Task: estimate the PBEsol + Landauer transport result for Ta solute at a symmetric Σ11 (113)/[1-10] tilt boundary in BCC Mo (substitutional at Mo site, 3.04 solute atoms/nm²) (remark: the same calculation in r2SCAN missed its lab check on pure metals' clean boundaries; may not be converged).
Answer: change in specific resistance relative to the clean grain boundary -0.025 fΩ m², specific resistance 0.792 fΩ m², average reflection probability R 49.9 % and ballistic Landauer conductance per unit area 0.6303 ×10¹⁵ S/m²

Task: estimate the LAK + Landauer transport result for C solute at an asymmetric (10 -6 -4 1)/(8 -6 -2 -9) boundary (θ = 70°) in HCP Ru (minimum-energy arrangement found, solute density 1.99 atoms nm⁻²) (remark: the same calculation in r2SCAN missed its lab check on pure metals' clean boundaries; the solute changed the boundary's structure; a lower structure may exist).
Answer: change in specific resistance relative to the clean grain boundary -0.026 fΩ m², specific resistance 0.739 fΩ m², R̄ (incident from (10 -6 -4 1) grain) 50.9 %, R̄ (incident from (8 -6 -2 -9) grain) 56.8 % and ballistic Landauer conductance per unit area 0.7287 ×10¹⁵ S/m²